When tetragonal (P42/nmc) ZrO2 with Pr on 18.8% of the cation sites and compensating vacancies on 4.69% of the O sites (stress-free, one quasi-random Zr26Pr6O61 cell) is calculated with HSE06 on r2SCAN+rVV10 geometries (remark: the same calculation in r2SCAN+rVV10 missed its lab check; the tetragonal cell is distorted, and is tetragonal only on average; nearer to cubic than to tetragonal), the ΔE vs. monoclinic (P2_1/c) is -71.5 meV per formula unit.
We ran PBEsol on ZrO2 in the antipolar Pbca structure, dual-substituted on the cation sublattice with 6.25% Si and 6.25% Ti (zero stress, one Zr28Si2Ti2O64 special quasirandom structure (SQS)) (remark: not checked against measurements; the monoclinic phase is strongly distorted) and found that its ΔE vs. monoclinic (P2_1/c) is 72.4 meV per formula unit.
When tetragonal P42/nmc HfO2 with Al and P substituting 6.25% and 6.25% of the cations, respectively (zero stress, one Hf28Al2P2O64 special quasirandom structure (SQS)) is calculated with LDA (remark: the same calculation in r2SCAN+rVV10 missed its lab check; the tetragonal cell is distorted, and is tetragonal only on average), the ΔE vs. monoclinic (P2_1/c) is -37.2 meV per formula unit.
We ran HSE06 on r2SCAN+rVV10 geometries on Hf0.5Zr0.5O2 in the antipolar Pbca structure, dual-substituted on the cation sublattice with 9.38% La and 9.38% P (zero stress, one Hf13Zr13La3P3O64 special quasirandom structure (SQS)) (remark: not checked against measurements) and found that its ΔE vs. monoclinic (P2_1/c) is 53.4 meV per formula unit.